Crystal & Symmetry & System & Theory & WF [eV] \\
\hline
CoAu2Zn5 & I4/mmm & (100) surface, 7.9 Å film & r2SCAN & 4.39 \\